| Crystal | Space group | Theory | Remark | Hole mass (harmonic mean over directions) [m_e] |
|---|---|---|---|---|
| HgMg₃Te₂Se₂ | Cmm2 | mBEEF | doubtful | 0.361 |
| B₂TeSeS₂ | P1̄ | HSE06+D3 | - | 0.778 |
| calcium vanadium oxide Ca₂V₂O₇ | C2/m | MS1 | doubtful | 4.046 |
| K2CuCoH6 | P-3m1 | r2SCAN | doubtful | 1.911 |